monoclinic Ti2SrO5 (C2, #5) was studied in r2SCAN meta-GGA, where its optical dielectric constant equals 4.78, its vibrational part of the static dielectric constant equals 35.3, its index of refraction (n) equals 2.19, its optical anisotropy Δn equals 0.111, its normal-incidence reflectance below the band gap equals 0.139 and its electronic polarizability αe equals 13.0 Å³ per formula unit.
Within HSE06 hybrid DFT, orthorhombic HoSeF (Pnma, #62) is found to have an optical dielectric constant of 4.58, an index of refraction (n) of 2.14, an optical anisotropy Δn of 0.183, a normal-incidence reflectance below the band gap of 0.132 and an electronic polarizability αe of 8.18 Å³ per formula unit.
orthorhombic SnCdCu2Se2S2 (Fmm2, #42) was studied in HSE06 hybrid DFT, where its optical dielectric constant equals 7.89, its index of refraction (n) equals 2.81, its optical anisotropy Δn equals 0.160, its normal-incidence reflectance below the band gap equals 0.226 and its electronic polarizability αe equals 30.4 Å³ per formula unit.
Within r2SCAN meta-GGA, monoclinic YSiSe3 (P2_1/c, #14) (remark: has imaginary modes) is found to have an optical dielectric constant of 7.33, an index of refraction (n) of 2.71, an optical anisotropy Δn of 0.049, a normal-incidence reflectance below the band gap of 0.212, an electronic polarizability αe of 19.9 Å³ per formula unit and a highest polar LO phonon frequency of 462 cm^-1.
monoclinic PdEuKO3 (C2/m, #12) was studied in HSE06 hybrid DFT, where its optical dielectric constant equals 4.49, its index of refraction (n) equals 2.12, its optical anisotropy Δn equals 0.347, its normal-incidence reflectance below the band gap equals 0.129 and its electronic polarizability αe equals 11.7 Å³ per formula unit.
Within r2SCAN and HSE06, monoclinic SnCu2F8 (C2/m, #12) is found to have an optical dielectric constant of 2.33, a vibrational part of the static dielectric constant of 4.44, an index of refraction (n) of 1.53, an optical anisotropy Δn of 0.060, a normal-incidence reflectance below the band gap of 0.043 and an electronic polarizability αe of 10.0 Å³ per formula unit.
hexagonal Tb(OH)3 (P63/m) was studied in HSE06 hybrid DFT, where its optical dielectric constant equals 3.03, its index of refraction (n) equals 1.74, its optical anisotropy Δn equals 0.050, its normal-incidence reflectance below the band gap equals 0.073 and its electronic polarizability αe equals 5.85 Å³ per formula unit.
Within HSE06 hybrid DFT, monoclinic SnMnS4 (P2/m, #10) is found to have an optical dielectric constant of 10.5, an index of refraction (n) of 3.24, an optical anisotropy Δn of 1.292, a normal-incidence reflectance below the band gap of 0.279 and an electronic polarizability αe of 22.5 Å³ per formula unit.